First-principles data

bcc Mo Σ3 (112)[1-10] coherent twin boundary with Ta at the boundary, substituting for Mo, 2.74 solute atoms per nm² by PBEsol + Landauer transport (remark: the same calculation in r2SCAN missed its lab check on pure metals' clean boundaries; the solute hardly binds there; the solute's site lies off the boundary plane; may not be converged) → solute-induced increase in specific grain boundary resistance 0.063 fΩ m², ASR (area-specific resistance) 0.711 fΩ m², average probability of electron reflection 46.8 %, Landauer G/A 0.6586 ×10¹⁵ S/m²
F atom in an interstitial site of the asymmetric 70° (10 -6 -4 1)/(8 -6 -2 -9) GB in hcp Ru, site ranked 2 of 79 from the most stable by a learned potential, 0.99 solute atoms per nm² by LAK + Landauer transport (remark: the same calculation in r2SCAN missed its lab check on pure metals' clean boundaries) → solute-induced increase in specific grain boundary resistance 0.153 fΩ m², ASR (area-specific resistance) 0.918 fΩ m², 1 − T̄ for electrons incident from the (10 -6 -4 1) grain (T̄ = mean transmission probability) 56.6 %, 1 − T̄ for electrons incident from the (8 -6 -2 -9) grain (T̄ = mean transmission probability) 61.8 %, Landauer G/A 0.6449 ×10¹⁵ S/m²